DFT results

## hydroxylated monoclinic HfO2(-111), with 2.3 terminal OH and 2.3 bridging OH per nm², bis(cyclopentadienyl)ruthenium adsorbed, 1.31 nm² cell
transition-state theory on rev-vdW-DF2//r²SCAN+rVV10 results
remark: not checked against measurements; the reference surface relaxed to a lower form
Arrhenius activation energy of molecular desorption (250 °C): 0.54 eV
log10 of the rate constant of molecular desorption in s⁻¹ (150 °C): 9.9
log10 of the rate constant of molecular desorption in s⁻¹ (250 °C): 11.2
log10 of the rate constant of molecular desorption in s⁻¹ (350 °C): 12.0
log10 of the rate constant of molecular desorption in s⁻¹ (450 °C): 12.5

## bare W(110), bis(acetylacetonato)dioxomolybdenum adsorbed on a full inhibitor layer of bis(dimethylamino)dimethylsilane (bound by SiMe2(NMe2)2 → SiC4H12N* + C2H6N*; 1.3 per nm²), less one molecule per cell,, 1.48 nm² cell
transition-state theory on optB88-vdW//r²SCAN+rVV10 results
remark: not checked against measurements; with estimated vibrations
Arrhenius activation energy of molecular desorption (250 °C): 5.45 eV
log10 of the rate constant of molecular desorption in s⁻¹ (150 °C): -42.1
log10 of the rate constant of molecular desorption in s⁻¹ (250 °C): -29.6
log10 of the rate constant of molecular desorption in s⁻¹ (350 °C): -21.2

## non-crystalline Al<sub>2</sub>O<sub>3</sub> with 7.2 surface OH groups per square nanometer, bis(acetylacetonato)dioxomolybdenum adsorbed on a full inhibitor layer of (dimethylamino)trimethylsilane (bound by SiMe3(NMe2) + H* → SiC3H9* + C2H7N; 2.7 per nm²), 1.11 nm² cell
transition-state theory on r²SCAN+rVV10 results
remark: not checked against measurements; one patch of a glass that a learned potential made; the slab has a lower form; with estimated vibrations
Arrhenius activation energy of molecular desorption (250 °C): 0.78 eV
log10 of the prefactor of molecular desorption in s⁻¹ (250 °C): 18.6
log10 of the rate constant of molecular desorption in s⁻¹ (150 °C): 9.2
log10 of the rate constant of molecular desorption in s⁻¹ (250 °C): 11.0
log10 of the rate constant of molecular desorption in s⁻¹ (350 °C): 12.2

## amorphous WO3 with 4.1 OH per nm² (a model of tungsten's native oxide), MoCl5 adsorbed on a full inhibitor layer of ethanol (bound by EtOH + OH* → C2H5O* + H2O; 3.4 per nm²), less one molecule per cell,, 1.46 nm² cell
transition-state theory on optB88-vdW//r²SCAN+rVV10 results
remark: not checked against measurements; one patch of a glass that a learned potential made; with estimated vibrations
Arrhenius activation energy of molecular desorption (400 °C): 1.05 eV
log10 of the rate constant of molecular desorption in s⁻¹ (250 °C): 7.6
log10 of the rate constant of molecular desorption in s⁻¹ (400 °C): 9.9
log10 of the rate constant of molecular desorption in s⁻¹ (550 °C): 11.3

## methylated amorphous SiO2 (a model of SiOCH), with 2.8 Si-CH3 and 1.4 OH per nm², carrying the product of O-H* + Ru(dmpd)2 → O-Ru(dmpd)* + Hdmpd, H2 adsorbed, 1.45 nm² cell
transition-state theory on r²SCAN+rVV10 results
remark: not checked against measurements; one patch of a glass that a learned potential made; the precursor's own reaction is doubtful; the slab may have a lower form
Arrhenius activation energy of molecular desorption (250 °C): 0.44 eV
log10 of the prefactor of molecular desorption in s⁻¹ (250 °C): 15.3
log10 of the rate constant of molecular desorption in s⁻¹ (150 °C): 10.2
log10 of the rate constant of molecular desorption in s⁻¹ (250 °C): 11.2
log10 of the rate constant of molecular desorption in s⁻¹ (350 °C): 11.8
log10 of the rate constant of molecular desorption in s⁻¹ (450 °C): 12.3

## clean Ru(0001) surface, H2O adsorbed on a full inhibitor layer of CF3COOH (bound by CF3COOH → C2O2F3* + ½ H2; 6.3 per nm²), 1.57 nm² cell
transition-state theory on r²SCAN+rVV10 results
remark: this method missed its lab check on layers' densities and losses
Arrhenius activation energy of molecular desorption (250 °C): 1.22 eV
log10 of the prefactor of molecular desorption in s⁻¹ (250 °C): 17.2
log10 of the rate constant of molecular desorption in s⁻¹ (150 °C): 2.7
log10 of the rate constant of molecular desorption in s⁻¹ (250 °C): 5.4
log10 of the rate constant of molecular desorption in s⁻¹ (350 °C): 7.3
log10 of the rate constant of molecular desorption in s⁻¹ (450 °C): 8.7

## clean (100) surface of TiN, MoO2Cl2 adsorbed on a full inhibitor layer of 2,2,6,6-tetramethyl-3,5-heptanedione (enol) (bound by Hthd → C11H19O2* + ½ H2; 1.7 per nm²), less one molecule per cell,, 1.78 nm² cell
transition-state theory on rev-vdW-DF2//r²SCAN+rVV10 results
remark: not checked against measurements; its electronic state is in doubt; with estimated vibrations
Arrhenius activation energy of molecular desorption (400 °C): 3.99 eV
log10 of the rate constant of molecular desorption in s⁻¹ (250 °C): -19.4
log10 of the rate constant of molecular desorption in s⁻¹ (400 °C): -10.8
log10 of the rate constant of molecular desorption in s⁻¹ (550 °C): -5.4

## clean Mo(110) surface, MoCl5 adsorbed on a full inhibitor layer of phenylphosphonic acid (bound by PhPO3H2 → PC6H6O3* + ½ H2; 2.0 per nm²), less one molecule per cell,, 1.54 nm² cell
transition-state theory on rev-vdW-DF2//r²SCAN+rVV10 results
remark: not checked against measurements; its electronic state is in doubt; with estimated vibrations
Arrhenius activation energy of molecular desorption (400 °C): 6.48 eV
log10 of the rate constant of molecular desorption in s⁻¹ (250 °C): -44.4
log10 of the rate constant of molecular desorption in s⁻¹ (400 °C): -30.5
log10 of the rate constant of molecular desorption in s⁻¹ (550 °C): -21.6